Simulation summary

Sr2Bi2O5 (space group P21/m) / DFT (r2SCAN) / shear modulus: 28 GPa / Young's modulus: 71 GPa
CsAuSi2Cl6 (space group Pa-3) / DFT (r2SCAN) / shear modulus: 5 GPa / Young's modulus: 12 GPa
BeTi(BO3)2 (space group R-3) / DFT (r2SCAN) / shear modulus: 93 GPa / Young's modulus: 240 GPa
Ta3Zn2Al10 (space group C2/m) / DFT (r2SCAN) / shear modulus: 76 GPa / Young's modulus: 187 GPa